At the transition-state theory on r2SCAN+rVV10 level, MoO2Cl2 adsorbed on a full inhibitor layer of acetic acid (bound by AcOH → C2H3O2* + ½ H2; 5.2 per nm²), less one molecule per cell, on bare cubic-phase TaN(100) with a distortion (slab cell with a surface area of 1.54 nm²) (remark: not checked against measurements; its electronic state is in doubt; the ideal slab's distortion is peculiar to this cell; with estimated vibrations) shows an activation energy for molecular desorption from the Arrhenius equation at 400 °C of 4.20 eV, a log10 of the prefactor of molecular desorption in s⁻¹ at 400 °C of 19.8, a log10(k<sub>des</sub>/s⁻¹) for molecular desorption at 250 °C of -20.7, a log10(k<sub>des</sub>/s⁻¹) for molecular desorption at 400 °C of -11.6 and a log10(k<sub>des</sub>/s⁻¹) for molecular desorption at 550 °C of -5.9.
According to transition-state theory on r2SCAN+rVV10, GaCl3 adsorbed on a full inhibitor layer of (dimethylamino)trimethylsilane (bound by SiMe3(NMe2) + H* → SiC3H9* + C2H7N; 2.8 per nm²), less one molecule per cell, on a-SiO<sub>2</sub> with a surface OH coverage of 4.1 per nm² (slab cell with a surface area of 1.45 nm²) (remark: not checked against measurements; one patch of a glass that a learned potential made; the slab has a lower form; with estimated vibrations) has an activation energy for molecular desorption from the Arrhenius equation at 250 °C of 1.12 eV, a log10 of the prefactor of molecular desorption in s⁻¹ at 250 °C of 17.9, a log10(k<sub>des</sub>/s⁻¹) for molecular desorption at 150 °C of 4.5, a log10(k<sub>des</sub>/s⁻¹) for molecular desorption at 250 °C of 7.1 and a log10(k<sub>des</sub>/s⁻¹) for molecular desorption at 350 °C of 8.8.
According to transition-state theory on optB88-vdW//r2SCAN+rVV10, Mo(C6H6)2 adsorbed on a full inhibitor layer of butanethiol (bound by BuSH → C4H9S* + ½ H2; 6.1 per nm²), less one molecule per cell, on clean W(110) (slab cell with a surface area of 1.48 nm²) (remark: not checked against measurements; a structure isn't fully relaxed; the reference layer relaxed to a lower form; with estimated vibrations) has an activation energy for molecular desorption from the Arrhenius equation at 250 °C of 0.54 eV, a log10(k<sub>des</sub>/s⁻¹) for molecular desorption at 150 °C of 9.9, a log10(k<sub>des</sub>/s⁻¹) for molecular desorption at 250 °C of 11.2 and a log10(k<sub>des</sub>/s⁻¹) for molecular desorption at 350 °C of 12.0.
According to transition-state theory on r2SCAN+rVV10, trimethylindium adsorbed on a full inhibitor layer of butanethiol (bound by BuSH + OH* → C4H9S* + H2O; 3.3 per nm²) on amorphous HfO2 with 6.7 OH per nm² (1.19 nm² cell) (remark: not checked against measurements; one patch of a glass that a learned potential made; with estimated vibrations) has an activation energy for molecular desorption from the Arrhenius equation at 250 °C of 0.94 eV, a log10 of the prefactor of molecular desorption in s⁻¹ at 250 °C of 19.0, a log10(k<sub>des</sub>/s⁻¹) for molecular desorption at 150 °C of 7.8, a log10(k<sub>des</sub>/s⁻¹) for molecular desorption at 250 °C of 10.0 and a log10(k<sub>des</sub>/s⁻¹) for molecular desorption at 350 °C of 11.4.
At the transition-state theory on r2SCAN+rVV10 level, tricarbonyl(trimethylenemethane)ruthenium adsorbed on H-covered Ru(0001) (1 ML, fcc sites) (slab cell with a surface area of 1.01 nm²) (remark: not checked against measurements; another reaction may be faster) shows an activation energy for molecular desorption from the Arrhenius equation at 250 °C of 0.43 eV, a log10 of the prefactor of molecular desorption in s⁻¹ at 250 °C of 16.8, a log10(k<sub>des</sub>/s⁻¹) for molecular desorption at 150 °C of 11.7 and a log10(k<sub>des</sub>/s⁻¹) for molecular desorption at 250 °C of 12.7.
At the transition-state theory on r2SCAN+rVV10 level, MoO2Cl2 adsorbed on a full inhibitor layer of 1,2-ethanedithiol (bound by ethanedithiol → C2H5S2* + ½ H2; 3.4 per nm²) on bare (100) face of TiN (slab cell with a surface area of 1.78 nm²) (remark: not checked against measurements; the inhibitors move aside, over an unknown barrier; the reference layer relaxed to a lower form; with estimated vibrations) shows an activation energy for molecular desorption from the Arrhenius equation at 400 °C of 2.20 eV, a log10 of the prefactor of molecular desorption in s⁻¹ at 400 °C of 19.1, a log10(k<sub>des</sub>/s⁻¹) for molecular desorption at 250 °C of -2.2, a log10(k<sub>des</sub>/s⁻¹) for molecular desorption at 400 °C of 2.6 and a log10(k<sub>des</sub>/s⁻¹) for molecular desorption at 550 °C of 5.6.
According to transition-state theory on HSE06-D3(BJ)//r2SCAN+rVV10, RuO4 adsorbed on amorphous InGaZnO4 with 6.9 OH per nm² (1.16 nm² cell) (remark: not checked against measurements; one patch of a glass that a learned potential made; the slab has a lower form) has an activation energy for molecular desorption from the Arrhenius equation at 250 °C of 0.73 eV, a log10(k<sub>des</sub>/s⁻¹) for molecular desorption at 150 °C of 8.3, a log10(k<sub>des</sub>/s⁻¹) for molecular desorption at 250 °C of 9.9, a log10(k<sub>des</sub>/s⁻¹) for molecular desorption at 350 °C of 11.0 and a log10(k<sub>des</sub>/s⁻¹) for molecular desorption at 450 °C of 11.8.
According to transition-state theory on rev-vdW-DF2//r2SCAN+rVV10, MoF6 adsorbed on a full inhibitor layer of 3-hexyne (bound by hexyne → C6H9* + ½ H2; 3.3 per nm²) on clean Mo(110) (slab cell with a surface area of 1.54 nm²) (remark: not checked against measurements; it binds more strongly between the inhibitors; the adsorbed precursor is ionized, so this holds only at about one per cell; with estimated vibrations) has an activation energy for molecular desorption from the Arrhenius equation at 400 °C of 1.06 eV, a log10(k<sub>des</sub>/s⁻¹) for molecular desorption at 250 °C of 5.0, a log10(k<sub>des</sub>/s⁻¹) for molecular desorption at 400 °C of 7.4 and a log10(k<sub>des</sub>/s⁻¹) for molecular desorption at 550 °C of 8.8.
According to transition-state theory on optB88-vdW//r2SCAN+rVV10, H2 adsorbed on amorphous Al2O3 with 7.2 OH per nm², carrying the product of Ru(chd)(CO)3 → Ru(chd)(CO)2* + CO (1.11 nm² cell) (remark: not checked against measurements; one patch of a glass that a learned potential made; the slab has a lower form) has an activation energy for molecular desorption from the Arrhenius equation at 250 °C of 0.03 eV, a log10(k<sub>des</sub>/s⁻¹) for molecular desorption at 150 °C of 12.8, a log10(k<sub>des</sub>/s⁻¹) for molecular desorption at 250 °C of 12.9, a log10(k<sub>des</sub>/s⁻¹) for molecular desorption at 350 °C of 12.9 and a log10(k<sub>des</sub>/s⁻¹) for molecular desorption at 450 °C of 12.9.
At the transition-state theory on r2SCAN+rVV10 level, (1-ethyl-1,4-cyclohexadiene)(ethylbenzene)ruthenium adsorbed on a full inhibitor layer of acetic acid (bound by AcOH → C2H3O2* + ½ H2; 6.7 per nm²), less one molecule per cell, on bare Cu(111) (1.48 nm² cell) (remark: not checked against measurements; with estimated vibrations) shows an activation energy for molecular desorption from the Arrhenius equation at 250 °C of 0.63 eV, a log10 of the prefactor of molecular desorption in s⁻¹ at 250 °C of 19.1, a log10(k<sub>des</sub>/s⁻¹) for molecular desorption at 150 °C of 11.5 and a log10(k<sub>des</sub>/s⁻¹) for molecular desorption at 250 °C of 13.0.
According to transition-state theory on r2SCAN+rVV10, H2 adsorbed on amorphous Si3N4 with 4.3 NH2 and 4.3 NH per nm², carrying the product of N-H* + Ru(acac)3 → N-Ru(acac)2* + Hacac (slab cell with a surface area of 2.33 nm²) (remark: not checked against measurements; one patch of a glass that a learned potential made; the slab has a lower form) has an activation energy for molecular desorption from the Arrhenius equation at 250 °C of 0.00 eV, a log10 of the prefactor of molecular desorption in s⁻¹ at 250 °C of 12.8, a log10(k<sub>des</sub>/s⁻¹) for molecular desorption at 150 °C of 12.7, a log10(k<sub>des</sub>/s⁻¹) for molecular desorption at 250 °C of 12.8, a log10(k<sub>des</sub>/s⁻¹) for molecular desorption at 350 °C of 12.8 and a log10(k<sub>des</sub>/s⁻¹) for molecular desorption at 450 °C of 12.7.
At the transition-state theory on r2SCAN+rVV10 level, tricarbonyl(trimethylenemethane)ruthenium adsorbed on hydroxylated rutile SnO<sub>2</sub>(110) (4.7 terminal and 4.7 bridging OH per nm²) (slab cell with a surface area of 1.29 nm²) (remark: not checked against measurements; sensitive to the slab's thickness) shows an activation energy for molecular desorption from the Arrhenius equation at 250 °C of 0.44 eV, a log10 of the prefactor of molecular desorption in s⁻¹ at 250 °C of 16.9, a log10(k<sub>des</sub>/s⁻¹) for molecular desorption at 150 °C of 11.6 and a log10(k<sub>des</sub>/s⁻¹) for molecular desorption at 250 °C of 12.6.
According to transition-state theory on r2SCAN+rVV10, tricarbonyl(trimethylenemethane)ruthenium adsorbed on Si<sub>0.5</sub>Ge<sub>0.5</sub>(100):OH,H with OH on Si and H on Ge in each dimer, alternating sides along the row (slab cell with a surface area of 1.22 nm²) (remark: not checked against measurements; one random arrangement of the alloy) has an activation energy for molecular desorption from the Arrhenius equation at 250 °C of 0.51 eV, a log10 of the prefactor of molecular desorption in s⁻¹ at 250 °C of 17.5, a log10(k<sub>des</sub>/s⁻¹) for molecular desorption at 150 °C of 11.4 and a log10(k<sub>des</sub>/s⁻¹) for molecular desorption at 250 °C of 12.6.
At the transition-state theory on optB88-vdW//r2SCAN+rVV10 level, HfCl4 adsorbed on a full inhibitor layer of pyridine (bound by pyridine → pyridine*; 1.9 per nm²) on disordered RuO2 layer on Ru(0001), with 3.8 OH per nm² (a model of ruthenium's native oxide) (1.57 nm² cell) (remark: not checked against measurements; its electronic state is in doubt; one patch of a glass that a learned potential made; the reference layer relaxed to a lower form; with estimated vibrations) shows an activation energy for molecular desorption from the Arrhenius equation at 250 °C of 2.69 eV, a log10(k<sub>des</sub>/s⁻¹) for molecular desorption at 150 °C of -13.3, a log10(k<sub>des</sub>/s⁻¹) for molecular desorption at 250 °C of -7.2 and a log10(k<sub>des</sub>/s⁻¹) for molecular desorption at 350 °C of -3.0.
At the transition-state theory on r2SCAN+rVV10 level, MoO2Cl2 adsorbed on a full inhibitor layer of bis(dimethylamino)dimethylsilane (bound by SiMe2(NMe2)2 + H* → SiC4H12N* + C2H7N; 2.0 per nm²) on Mo native oxide, modeled as a-MoO<sub>3</sub> with 4.1 OH/nm² (slab cell with a surface area of 1.46 nm²) (remark: not checked against measurements; one patch of a glass that a learned potential made; with estimated vibrations) shows an activation energy for molecular desorption from the Arrhenius equation at 400 °C of 0.74 eV, a log10 of the prefactor of molecular desorption in s⁻¹ at 400 °C of 18.1, a log10(k<sub>des</sub>/s⁻¹) for molecular desorption at 250 °C of 11.0 and a log10(k<sub>des</sub>/s⁻¹) for molecular desorption at 400 °C of 12.6.
According to transition-state theory on r2SCAN+rVV10, dichlorobis(cyclopentadienyl)hafnium adsorbed on clean Co(0001) (slab cell with a surface area of 0.84 nm²) (remark: crowded by its periodic images; the adsorbed molecule has a nearly broken bond) has an activation energy for molecular desorption from the Arrhenius equation at 250 °C of 1.80 eV, a log10 of the prefactor of molecular desorption in s⁻¹ at 250 °C of 18.1, a log10(k<sub>des</sub>/s⁻¹) for molecular desorption at 150 °C of -3.3, a log10(k<sub>des</sub>/s⁻¹) for molecular desorption at 250 °C of 0.8, a log10(k<sub>des</sub>/s⁻¹) for molecular desorption at 350 °C of 3.5 and a log10(k<sub>des</sub>/s⁻¹) for molecular desorption at 450 °C of 5.5.